## HgAs2 (P-3m1), (10-11) surface, 5.6 Å film
GGA-PBEsol results
E_surf: 0.39 J/m^2

## Th2NBiO (I-4m2), (1 0 0) face, film thickness 8.1 Å
r²SCAN results
remark: doubtful: it includes the strain energy of another functional's geometry
E_surf: 1.34 J/m^2

## ordered PbSe0.4Te0.6 (R-3m), (11-20) face, film thickness 6.7 Å
r²SCAN results
E_surf: 0.47 J/m^2

## TiIn2 (Cmmm), (1 0 0) face, film thickness 8.5 Å
r²SCAN+SOC results
remark: doubtful: it includes the strain energy of another functional's geometry
E_surf: 1.01 J/m^2